Computed values

The Zr_W defect in cubic NbWMo2 (space group F-43m, no. 216) (substitution level 1/8) was studied in DFT-HSE06, where its substitutional energy equals 0.67 eV.

Cd substituting for K in KNbO3 (space group Amm2) (1 in 6) was studied in DFT-HSE06, where its substitutional energy equals 3.52 eV.

The Ga_Pb defect in tetragonal Pb2CdS2Se (space group I4/mmm, no. 139) (substitution level 1/10) was studied in PET-OMat-S (machine-learned potential), where its substitutional energy equals 0.37 eV.

The Ti_In defect in rhombohedral TlCu2InCl6 (space group R-3, no. 148) (substitution level 1/4) was studied in DFT-r2SCAN (remark: doubtful: the run may have ended in a false, metastable or unconverged electronic or spin state), where its substitutional energy equals -1.90 eV.

Bi substituting for S (5-fold site) in BaLaAgS3 (space group Cmcm) (1 in 18) was studied in optB88-vdW (remark: doubtful: it includes the strain energy of another functional's geometry), where its substitutional energy equals 3.53 eV.

Within r2SCAN+SOC, the P_Te defect in trigonal Pt2Bi3Te (space group P-3, no. 147) (substitution level 1/6) (remark: doubtful: it includes the strain energy of another functional's geometry) is found to have a substitutional energy of 0.53 eV.

The I_Se defect in cubic ordered Mg0.25Hg0.75Se (space group P-43m, no. 215) (substitution level 1/16) was studied in PET-MAD-S 1.6 (machine-learned potential), where its substitutional energy equals -0.21 eV.

Within DFT-PBEsol, Hg substituting for Ga in Ti2GaN (space group P63/mmc) (1 in 8) is found to have a substitutional energy of 0.80 eV.

Within r2SCAN+D4, the Cl_S defect (next to 3 Cd and 1 Mg) in monoclinic ordered Mg0.5Cd0.5S0.5Se0.5 (space group Pm, no. 6) (substitution level 1/8) is found to have a substitutional energy of 1.08 eV.

Vanadium at the titanium position in cubic Ti3Zn3N (space group Fd-3m, no. 227) (substitution level 1/12) was studied in WC (remark: doubtful: it includes the strain energy of another functional's geometry), where its substitutional energy equals 0.64 eV.

The P_O defect (6-fold site) in orthorhombic lanthanum copper oxide (substitution level 1/16) was studied in DFT-HSE06, where its substitutional energy equals 4.17 eV.

The Bi_Sn defect (site 1 of 3) in monoclinic Sn3Sb4 (space group C2/m, no. 12) (substitution level 1/18) was studied in DFT-r2SCAN, where its substitutional energy equals 0.23 eV.